Simulation summary

Q: What does GGA-PBE give for tetragonal ZnNiNb3 [I4mm] (+0.8% uniaxial deformation along [100])?
A: The volume is 16 Å³ per atom.

Q: What does GGA-PBEsol give for Ru3SiGe4 [P3m1] (-2.25% biaxial strain in the (0001) plane, other dimensions held)?
A: The density of electronic states g(E) within roughly 0.2 eV on either side of the Fermi level is 0.693 states/eV per atom, the energy relative to the unstrained structure is 14.74 meV per atom and the average in-plane normal stress (+ tensile, − compressive) is -6.214 GPa.

Q: What does LDA give for trigonal Zn3S2Te [P3m1]?
A: The volume is 21 Å³ per atom.

Task: estimate the GGA-PBEsol result for monoclinic MnCdTe2 [Cm] (applied [100]–[010] shear of +0.75%) (remark: doubtful: the k-points may have missed a band edge, or a crossing of bands).
Answer: orientationally averaged effective hole mass (harmonic average) 0.396 m₀